Calculated properties

r²SCAN+rVV10 gives the Fd-3m Bi<sub>2</sub>Ir<sub>2</sub>O<sub>7</sub> (100)/P4/nmm CaHCl (001) interface (remark: this method failed a lab check: work of separation) a work of separation (WoS) of 0.26 J/m2. r²SCAN+rVV10 predicts that the P-6m2 TaN (11-20)/Pnma Ca<sub>2</sub>GeO<sub>4</sub> (010) interface (remark: this method failed a lab check: work of separation) has a work of separation (WoS) of 2.01 J/m2. r²SCAN+rVV10 predicts that NiAl(110) on SiO2(0001) (quartz structure) (remark: this method failed its lab check) has an interfacial cleavage energy of 0.28 J/m2, a metal–substrate work of adhesion W<sub>a</sub> (not exceeding 2σ_metal) of 0.28 J/m2 and a wetting angle θ of 150 degrees. r²SCAN+rVV10 gives the Pm-3m ScAl<sub>3</sub> (110)/C2/c Cu<sub>6</sub>Sn<sub>5</sub> (100) interface a work of separation (WoS) of 2.18 J/m2, a d<sub>min</sub> (film–substrate) of 2.57 angstrom and a work function difference (ScAl<sub>3</sub> minus Cu<sub>6</sub>Sn<sub>5</sub>) of -0.99 eV. r²SCAN+rVV10 gives 2L-Al<sub>2</sub>Te<sub>3</sub> (remark: this method failed a lab check: work of separation) a reversible work of separation per unit interface area of 0.212 J/m2. r²SCAN+rVV10 gives the Fm-3m GeTe (110)/F-43m InP (110) interface a work of separation (WoS) of 0.83 J/m2, a d<sub>min</sub> (film–substrate) of 2.58 angstrom and an interface dipole potential step ΔV of 0.16 eV. r²SCAN+rVV10 predicts that the P2<sub>1</sub>/m NbSe<sub>3</sub> (001)/Cm AlGa<sub>3</sub>N<sub>4</sub> (010) [wurtzite (11-20)] interface (remark: this method failed a lab check: work of separation) has a work of separation (WoS) of 0.51 J/m2. r²SCAN+rVV10 gives the Pm-3m HoMg (110)/F-43m ScNiBi (110) interface (remark: this method failed a lab check: work of separation) a work of separation (WoS) of 2.11 J/m2. r²SCAN+rVV10 predicts that the R-3m CuInO<sub>2</sub> (11-20)/F-43m NdPdBi (110) interface has a work of separation (WoS) of 1.75 J/m2, a d<sub>min</sub> (film–substrate) of 2.26 angstrom and an interface dipole potential step ΔV of 0.21 eV. r²SCAN+rVV10 predicts that the P-62m Pd<sub>2</sub>Ge (10-11)/Fd-3m TiW (110) [bcc (110)] interface has a work of separation (WoS) of 3.61 J/m2, a d<sub>min</sub> (film–substrate) of 2.56 angstrom and a work function difference (Pd<sub>2</sub>Ge minus TiW) of -0.08 eV. r²SCAN+rVV10 gives the P-42m AgIn<sub>5</sub>Se<sub>8</sub> (001)/R-3m KErS<sub>2</sub> (10-14) interface a work of separation (WoS) of 0.47 J/m2, a d<sub>min</sub> (film–substrate) of 2.55 angstrom and an interface dipole potential step ΔV of 0.56 eV. r²SCAN+rVV10 predicts that the Pm-3m LaZn (100)/R-3m CuGaO<sub>2</sub> (01-12) interface (remark: this method failed a lab check: work of separation) has a work of separation (WoS) of 2.10 J/m2. r²SCAN+rVV10 gives the Pm-3m ScPt<sub>3</sub> (100)/Amm2 BaTiO<sub>3</sub> (100) interface (remark: this method failed a lab check: work of separation) a work of separation (WoS) of 2.24 J/m2. r²SCAN+rVV10 predicts that the Pnma SrZrO<sub>3</sub> (001)/P-4m2 InGaP<sub>2</sub> (100) [zincblende (110)] interface has a work of separation (WoS) of 1.28 J/m2, a d<sub>min</sub> (film–substrate) of 1.89 angstrom and an interface dipole potential step ΔV of -1.32 eV. r²SCAN+rVV10 predicts that the Cmc2<sub>1</sub> Ge<sub>2</sub>ON<sub>2</sub> (100)/Fdd2 Au<sub>2</sub>O<sub>3</sub> (010) interface has a work of separation (WoS) of 2.32 J/m2, a d<sub>min</sub> (film–substrate) of 1.82 angstrom and an interface dipole potential step ΔV of 2.55 eV. r²SCAN+rVV10 gives F-43m GaN(100) on Fm-3m LiF(100) a work of separation (WoS) of 1.08 J/m2, a d<sub>min</sub> (film–substrate) of 1.93 angstrom and an interface dipole potential step ΔV of 1.52 eV.